Formula & System & Theory & Remark & Intrinsic-atomic-orbital (IAO) charge of N (ground state) [e] \\
\hline
SiO2 on Si3N4 (model 2) & N atom (bonded to 1 N at 1.55 Å and 2 Si at 1.69 to 1.78 Å; 0.0 Å from the defect's centre; 5.3 Å into the amorphous Si3N4 from the interface) at an N dangling bond (backed by two Si) (charge +1; 5.3 Å into the amorphous Si3N4 from the interface) in a stack & HSE06 & one small model of the interface & -0.76 \\
Si3N4 on the polar faces of GaN & N atom (bonded to 3 Si at 1.72 to 1.76 Å; 1.5 Å into the amorphous Si3N4 from the interface at the N face (000-1) of GaN) in a stack & HSE06 & one small model of the interface & -1.09 \\
Al₀.₂₅Ga₀.₇₅N(0001) with an overlayer of Al₂O₃ & N atom (bonded to 1 H at 1.02 Å and 3 Ga at 1.96 to 1.98 Å; 1.0 Å into the Al0.25Ga0.75N from the interface at the N face (000-1) of Al0.25Ga0.75N) in a stack & HSE06 & one small model of the interface; the glass has partly ordered & -0.82 \\
Si₃N₄ on polar-face Al₀.₂₅Ga₀.₇₅N & N atom (bonded to 3 Ga at 1.88 Å; 5.6 Å from the defect's centre; 0.8 Å into the Al0.25Ga0.75N from the interface at the N face (000-1) of Al0.25Ga0.75N) at an N vacancy (charge -1; 2.3 Å into the amorphous Si3N4 from the interface at the N face (000-1) of Al0.25Ga0.75N) in a stack & HSE06 & one small model of the interface; includes a wider rearrangement of the stack; a bond of the stack has broken & -0.93 \\
Si₂N₂O layer on the (001) surface of silicon & N atom (bonded to 3 Si at 1.67 to 1.80 Å; 4.6 Å into the amorphous Si2N2O from the interface) in a stack & HSE06 & one small model of the interface & -1.12 \\